Calculated properties

| formula | symmetry | case | functional | surface energy [J/m²] |
|---|---|---|---|---|
| ThGa2 | I41/amd | (112) surface | GGA-PBE | 1.1 |
| hexagonal RaAuBi (10-11) | P-6m2 | - | r2SCAN+rVV10 | 0.6 |